mTASK gives a sheet of Si2Te2I (P-1, No. 2) (number of layers: 2) an ionization potential (IP) of 5.02 eV.